NbTaC<sub>2</sub> [R-3m] was studied in LDA, where its density of states within about 0.2 eV of the Fermi level equals 0.325 states/eV per atom and its mean Fermi velocity equals 7.621 10⁵ m/s.